First-principles data

compound & symmetry & functional & E_onset (α = 10 μm⁻¹) [eV] & R(589 nm) [%] & real refractive index (589 nm) & 589 nm extinction coefficient & real refractive index (193 nm) & 193 nm extinction coefficient \\
\hline
Li2CdSiS2Se2 & Pc, No. 7 & HSE & 4.130 & 15.45 & 2.295 & 0.000 & 2.390 & 1.292 \\